Simulation summary

Formula; Symmetry; Theory; Volume per atom [A^3/atom]
Ba2SnTiO6; Fm-3m; GGA-PBE; 14